Calculated properties

Compound  Space group  System  Method  Result
SrAu2In2  #62  r2SCAN-optimized geometry with lattice parameters b < a < c  r²SCAN with spin–orbit coupling  areal ballistic conductance for transport normal to the (111) plane 0.396 ×10¹⁵ S/m²
Pd3S  #63  r2SCAN-relaxed structure, b < c < a  LAK  areal ballistic conductance for transport normal to the (001) plane 0.217 ×10¹⁵ S/m²; areal ballistic conductance for transport normal to the (100) plane 0.329 ×10¹⁵ S/m²; areal ballistic conductance for transport normal to the (010) plane 0.171 ×10¹⁵ S/m²; areal ballistic conductance for transport normal to the (110) plane 0.253 ×10¹⁵ S/m²; areal ballistic conductance for transport normal to the (101) plane 0.270 ×10¹⁵ S/m²; areal ballistic conductance for transport normal to the (011) plane 0.188 ×10¹⁵ S/m²